Calculated properties

crystal  system  theory  remark  LTC at 300 K with the defect modelled solely by its mass difference ΔM [W/(m K)]
β-silicon nitride  Na-on-Si substitution, defects of charge -3 at 1×10²⁰ cm⁻³, no scattering by free electrons or holes, mean over crystal directions  HSE06 (partly with r²SCAN force constants) + T-matrix and Boltzmann transport  the same calculation in r2SCAN missed its lab check on dopants that give free carriers; this method makes the pure crystal's conductivity far too high  201